First-principles data

compound, space group, case, theory, remark, result
rupture of the silicon–oxygen bond of the low-k organosilicate model compound Si(CH₃)₂(OH)-OSi(OH)₃ by the H₂PO₄⁻ anion in an aqueous medium, -, "extra explicit waters: 3, etchant: 1 M, mechanism: associative", ωB97M-V/C-PCM//B3LYP-D4, this method missed its lab check, ΔG of the reactant complex vs. separated reactants (25 °C) -19.1 kJ/mol; Gibbs free energy at 25 °C of adduct intermediate Int1 referenced to the infinitely separated reactants 82.5 kJ/mol; Gibbs free energy of the second transition state (H transfer) relative to the separated reactants at 25 °C 97.4 kJ/mol; Gibbs free energy of the second intermediate (adduct) relative to the separated reactants at 25 °C 64.4 kJ/mol; Gibbs free energy of the third transition state (Si–O cleavage with 2 H transfers) relative to the separated reactants at 25 °C 86.0 kJ/mol; Gibbs free energy of the product complex relative to the separated reactants at 25 °C -7.1 kJ/mol
"vapor-phase protonolysis of Ir(acac)(CO)₂ with PH₃, yielding Ir(PH₂)(CO)₂ + 4-hydroxypent-3-en-2-one", -, "Hacac: acetylacetone (enol), acac: acetylacetonate", PW6B95-D3(BJ)//ωB97X-D3(BJ), the same calculation in ωB97M-V missed its lab check on activation energies; the saddle lies below the separated products, activation enthalpy ΔH‡ at 298 K for the singlet pathway from isolated reactants 61.3 kJ/mol
a-Si₃N₄ surface at coverages of 4.3 nm⁻² for NH₂ and 4.3 nm⁻² for NH, -, "etch step (*N)3Si(NH2) + HF(g) + HF(g) → (*N)3SiF + HF(g) + NH3(g) (HF replacing NH2, with a second HF as the proton's relay), four-coordinate Si site, Si-N = 1.72/1.75/1.77/1.77 Å in the initial state, 1.72 Å bond dissociates, 1.16 nm² periodic cell", r2SCAN+rVV10, "its edge-sharing tetrahedra may be unusually reactive; one patch of a glass that a learned potential made; one site of one small amorphous model; the surface is metastable, as it has a lower form", zero-point contribution to ΔE_rxn from separated reactants to separated products 0.04 eV
α-cristobalite SiO2(101) with 4.9 single silanols per nm², -, "band of the Hf-N stretch of N bonded to two C and Hf (mixed with the rock of CH3 bonded to N; symmetric N-C stretch of CH3 bonded to N; 2 modes per cell) at the reacting site after the step B-O-H* + Hf(NMe2)4 → B-O-Hf(NMe2)3* + HNMe2 (earlier: BCl3 binds at O-H and loses Cl as HCl, then H2O replaces the grafted group's Cl with OH, releasing HCl (twice)), 1.6 nm² cell", r2SCAN+rVV10, the product may have lower forms, average length of the stretching bonds 2.034 Å; axial component of the bond's Cartesian interatomic force constant 17.6 eV/Å²; contrib. of named motion to band 40 %
4H-SiC, P63mc, "interstitial As, 4H polytype, charge +5, no free-carrier scattering, 1e20 defects/cm³, averaged over directions", PBEsol (partly with r2SCAN force constants) + T-matrix and Boltzmann transport, "the same calculation in r2SCAN missed its lab check on dopants that give free carriers; the defect's scattering is probably a little low; from a small supercell, whose images affect the defect strongly", "κL (300 K, boundary MFP 20 nm) 19.2 W/mK; κL (300 K, boundary MFP 100 nm) 36.0 W/mK; κL (300 K, boundary MFP 1000 nm) 68.6 W/mK"
rutile tin(IV) oxide, -, "sulfur-for-oxygen substitution (S(O)), total magnetic moment 0 μB for q = +6 and 1 μB for q = +5, metastable configuration at q = +5", DFT-r2SCAN, it has rearranged away from the named sites; one charge is never the lowest (negative U); the same atoms are lower as another defect; an unsure charge correction, "generalized coordinate change ΔQ, charge states +6/+5 5.74 amu^½ Å; maximum displacement of any atom between the q = +6 and q = +5 geometries 0.58 Å"
substitutional Re on the Ru site in amorphous Ru₈₀P₂₀, -, site average, RPBE on r2SCAN geometries, the same calculation in r2SCAN missed its lab check; a learned potential made the glass; sites were chosen for an easy hop of the host's atom, "difference in vacancy-mediated diffusion activation energy from Ru self-diffusion, taken as barrier difference less vacancy binding energy 0.21 eV"
wurtzite ZnO containing 8.33 at.% calcium relative to total cations, -, "(0001) thin film, +1% epitaxial strain, one Zn₄₄Ca₄O₄₈ SQS supercell, lowest unconstrained path found for ferroelectric switching of 48 f.u.", DFT-r2SCAN, not checked against measurements, switching barrier Eb 50.0 meV per formula unit
amorphous In-Ga oxide (In:Ga = 3:1), -, "O atom (bonded to 3 In; to 4 In without the defect; 2.63 Å from the defect) at an O vacancy (charge 0; the missing O was bonded to 4 In; nearest metals In at 1.7 Å, In at 2.2 Å, In at 2.4 Å, In at 2.8 Å and In at 3.3 Å)", HSE06 on r2SCAN geometries, such values missed their lab check; a learned potential made the glass; it may ionize in a larger cell, oxygen-17 quadrupolar coupling C_Q -2.29 MHz
H/Si(100) at a coverage of 10.2 nm⁻² (substrate initially bare with p(2×2) buckled dimers), -, "recoil ejection of H from the surface, single trajectory, topmost H bonded to 1 surface Si atom and given 3.694 eV of kinetic energy along the outward normal, 1.18 nm² supercell, T = 0 K", r2SCAN molecular dynamics, -, magnetisation integrated within the H's atomic spheres at t = 2.14 fs 0.00 μB; magnetisation integrated within the H's atomic spheres at t = 4.94 fs 0.00 μB; magnetisation integrated within the H's atomic spheres at t = 9.15 fs 0.32 μB; magnetisation integrated within the H's atomic spheres at t = 15.17 fs 0.36 μB
"Ta interstitial in hydrogenated amorphous silicon carbonitride (a-SiCN:H, 39 at.% H)", -, "ensemble mean over amorphous models, lowest-energy site in each", DFT-r2SCAN, not checked against measurements; the glass is a bond-switching model; an electronic state is unsure, E(3+/2+) - E_VBM 0.04 eV
W-site-doped 2H-WS₂ (P63/mmc) with an atomic ratio Ru/(W + Ru) of 4.17% (7.7×10²⁰ cm⁻³), -, "bulk layered, fixed cell of the undoped crystal (r2SCAN+rVV10), periodic neutral dopants, C2v site, SOC excluded", TASK on r2SCAN+rVV10 geometries, "not checked against measurements; another form is close in energy, and other methods may prefer it", energy shift on doping of the lowest component of the split conduction band minimum -0.460 eV; fraction of conduction-band-edge spectral weight in the lowest of the split levels 8 %; doping-induced energy shift of the second level from the bottom of the split CB edge manifold -0.284 eV; fraction of conduction-band-edge spectral weight in the second lowest of the split levels 8 %; energy shift upon doping of the third-lowest level of the split conduction band minimum -0.027 eV; weight of the third-lowest level split from the CBM 39 %
hydroxylated wurtzite ZnO(0001) (5.6 bridging OH/nm²), -, "surface Zn atom (bonded to 3 O, and to Cl of the adsorbate; 1.3 Å below the adsorbate-free surface's top heavy atom) beside intact adsorbed AlCl3, adsorbate coverage of 0.92 per nm²", r2SCAN ΔSCF on r2SCAN+rVV10 geometries, "its lab check passed, but had no case like this; the slab has an unscreened polarization field; partly dissociated, with a bond stretched by over 18%; the slab's own field lowers the top's lines by roughly 0.2 eV against the substrate's; at best metastable, as a reacted form is lower; a bond of the surface opens", binding energy offset of the zinc 2p3/2 photoemission peak from the substrate's own peak 0.54 eV; initial-state term of ΔEB(Zn 2p3/2) relative to the substrate line 0.46 eV
germanium-doped InAlP₂ (P-4m2) containing 6.8×10²⁰ cm⁻³ of substitutional Ge_In (6.25% of that sublattice), -, "periodically doped ordered alloy, neutral impurities, r2SCAN cell parameters from before doping, excluding SOC", DFT-r2SCAN, not checked against measurements, "EV(doped) − EV(undoped) with the host cores aligned -0.028 eV; fraction of spectral weight preserved at the valence band edge 98 %; fraction of the valence band edge state on germanium 0.4 %; valence band edge spin splitting (minority minus majority) 0.014 eV; shift of the conduction band minimum on doping, referenced to the host atomic cores -0.049 eV; CBM spectral weight 97 %"
splitting of surface-bound SiH₂I₂ into adsorbed SiHI₂ and one hydrogen adatom on the silicon-terminated (112) face of tetragonal MoSi₂ precovered with 6.5 bromine atoms per square nanometer, -, 1.24 nm² of surface per periodic cell, RPBE//rev-vdW-DF2, "the layer has a lower arrangement that the search missed; the surface itself rearranges; the layer rearranges into a higher form than its reference, and a lower one may exist; it binds differently on the clean surface", "transition-state energy relative to that on the clean surface, both referenced to the gas phase 2.31 eV"
interstitial O atom close to the interface of amorphous HfO₂ with single-layer MoS₂, -, "0.4 Å into the monolayer MoS2 from interface 1, bonded to 3 Hf at charge +1, bonded to 3 Hf at charge -2, Fermi level at the VBM of monolayer MoS2, against O2 molecules", HSE06+D3(BJ), one site in one model; its depth differs with its charge; not checked against measurements, formation energy (q = -1) 2.22 eV; formation energy (q = -2) 2.89 eV
"bare, unpassivated (101̄0) AlN", -, "surface Al atom (bonded to 4 N; 0.1 Å above the adsorbate-free surface's top heavy atom) beside reacted F2 (split into 2 × F (on Al)), adsorbate coverage of 1.08 per nm²", r2SCAN on r2SCAN+rVV10 geometries, other products may be lower, "net Bader charge of the aluminum atom in the ground state 2.38 e; net Bader charge of the core-ionized aluminum atom, core-hole charge included 2.63 e"
W (wolfram), "Pm3̄n, no. 223", "platinum diffusing by the vacancy mechanism, on the W sublattice, in a pair with one W vacancy", DFT-r2SCAN, this method missed its lab check on differences between solutes, "activation energy for diffusion including vacancy formation, thermal equilibrium vacancies 6.99 eV; activation energy of diffusion at a fixed vacancy concentration 3.23 eV"
gas-phase dissociation Pt(MeCp)Me2(NH2) → PtMe2(NH2) + MeCp, -, -, PBE0-D3(BJ)//ωB97X-D3(BJ), not checked against measurements, BDE(0 K) 2.48 eV
initially unpassivated silver (100) surface with oxygen adsorbed to an areal density of 6.0 atoms/nm², -, simulation cell with a 1.33 nm² cross-section parallel to the surface, r2SCAN+rVV10, -, "⟨q_Bader⟩, added O, CN_Ag = 5 -1.01 e; ⟨d(O–Ag)⟩ for added O bonded to 5 Ag 2.192 Å"
a shorted capacitor of wurtzite Al0.67Sc0.33N (0001) between Ru(0001) electrodes, -, "8 cation planes thick, ordered alloy with zigzag chains of the rarer cation, hcp Ru strained to fit the film, abrupt single-domain model, with 1/3 N removed for each outermost cation at its top interface", TASK on r2SCAN+rVV10 geometries, not checked against measurements, "ΦBn(P↑) − ΦBn(P↓), averaged over both interfaces -0.45 eV"
"PF₃ on δ-Ni₂Si(100) in the b < a < c setting, Ni-terminated, precovered with SiCl (8.6 nm⁻²)", -, 1.05 nm² of surface per periodic cell, RPBE//rev-vdW-DF2, the same calculation in rev-vdW-DF2 missed its lab check on clean surfaces; the layer rearranges into a lower form than its reference; it binds differently on the clean surface, change in E_ads with respect to the pristine surface (positive = less strongly bound) 1.22 eV
ring-opening step cyclo[CCCHCH(O)CH]* -> CHCCCHCHO* on the Rh(100) surface, -, -, optB88-vdW//rev-vdW-DF2, not checked against measurements, energy of reaction with all species adsorbed separately -0.62 eV
initially clean Cu(111) carrying 9.1 Cl per square nanometre, -, "one impact of a neutral 50 eV Ar atom, incident along the normal, aimed at a point 0.1 Å from the highest atom, which is Cl, on a line that passes 0.11 Å from Cl 1.6 Å above the top and 1.10 Å from Cu 0.4 Å below the top, slab at 0 K, at the moment of the greatest force on the projectile", PBEsol on r2SCAN geometries, "not checked against measurements; one trajectory, not a mean", potential energy V (zero for the slab at rest with the projectile far away) 24.03 eV